At the GAM level, Co2Cu4Al (C2/m) shows a D(E) averaged from about 0.2 eV below to about 0.2 eV above EF of 0.772 states/eV per atom, a spin polarization ratio near the Fermi energy of -57.55 % and a max. atomic spin moment ms of 1.504 Bohr magnetons. At the WC level, rhombohedral intermetallic Co4CuAl5 (R-3m) shows a D(E) averaged from about 0.2 eV below to about 0.2 eV above EF of 0.549 states/eV per atom. According to WC, tetragonal titanium oxide (Ti2O) (P42/mnm) has a D(E) averaged from about 0.2 eV below to about 0.2 eV above EF of 0.648 states/eV per atom. At the r2SCAN+D3(BJ) level, tetragonal rubidium gold fluoride (RbAuF4) (P4/mmm) shows a D(E) averaged from about 0.2 eV below to about 0.2 eV above EF of 0.154 states/eV per atom. At the HSE06 hybrid DFT level, tetragonal zirconium sulfide (ZrS) (P4/nmm) (+3% biaxial strain in the (110) plane, other dimensions held) shows a D(E) averaged from about 0.2 eV below to about 0.2 eV above EF of 0.501 states/eV per atom. At the DFT (PBEsol) level, monoclinic hafnium titanium germanide (Hf2Ti2Ge3) (C2/m) shows a D(E) averaged from about 0.2 eV below to about 0.2 eV above EF of 0.532 states/eV per atom. At the HSE03 level, orthorhombic intermetallic Ca2SmIr (Cmcm) shows a D(E) averaged from about 0.2 eV below to about 0.2 eV above EF of 0.549 states/eV per atom, a spin polarization ratio near the Fermi energy of 16.52 % and a max. atomic spin moment ms of 5.849 Bohr magnetons. According to r2SCAN+rVV10, Mn2CoSi (F-43m) has a D(E) averaged from about 0.2 eV below to about 0.2 eV above EF of 0.823 states/eV per atom, an average Fermi velocity of 3.084 10⁵ m/s, a spin polarization ratio near the Fermi energy of -55.20 % and a max. atomic spin moment ms of 3.587 Bohr magnetons. At the r2SCAN meta-GGA level, monoclinic Ga2As2Se3Te3 (P2/m) (+1% uniaxial strain along [010]) shows a D(E) averaged from about 0.2 eV below to about 0.2 eV above EF of 0.299 states/eV per atom, a strain energy of 0.544 meV atom⁻¹ and a stress along the uniaxial loading direction (positive for tension) of 0.849 GPa. At the TM level, orthorhombic tantalum titanium molybdenum silicide (Ta2TiMoSi4) (Pmm2) (+0.5% uniaxial strain along [010]) shows a D(E) averaged from about 0.2 eV below to about 0.2 eV above EF of 0.419 states/eV per atom. At the DFT (PBEsol) level, double perovskite Cs2NaSmCl6 (at 2 GPa) shows a D(E) averaged from about 0.2 eV below to about 0.2 eV above EF of 1.099 states/eV per atom, a spin polarization ratio near the Fermi energy of 100 % and a max. atomic spin moment ms of 5.035 Bohr magnetons. At the vdW-DF level, orthorhombic intermetallic NiAl3 (Pmmm) (-0.8% biaxial strain in the (001) plane) shows a D(E) averaged from about 0.2 eV below to about 0.2 eV above EF of 0.419 states/eV per atom and an average Fermi velocity of 7.661 10⁵ m/s. According to r2SCAN meta-GGA, orthorhombic intermetallic La2Pt3Ag3 (Amm2) (+3.6% biaxial strain in the (001) plane, other dimensions held) has a D(E) averaged from about 0.2 eV below to about 0.2 eV above EF of 0.464 states/eV per atom, a strain energy of 34.64 meV atom⁻¹ and a mean biaxial stress (tension positive) of 6.497 GPa. At the HSEsol level, orthorhombic vanadium indium carbide (V5InC2) (Immm) shows a D(E) averaged from about 0.2 eV below to about 0.2 eV above EF of 0.345 states/eV per atom. At the WC level, VFePdNi (P2/m) shows a D(E) averaged from about 0.2 eV below to about 0.2 eV above EF of 0.967 states/eV per atom, an average Fermi velocity of 2.710 10⁵ m/s, a spin polarization ratio near the Fermi energy of -7.16 % and a max. atomic spin moment ms of 2.411 Bohr magnetons. According to optB88-vdW, tetragonal intermetallic CuInSn (P4mm) (at 4 GPa) has a D(E) averaged from about 0.2 eV below to about 0.2 eV above EF of 0.410 states/eV per atom.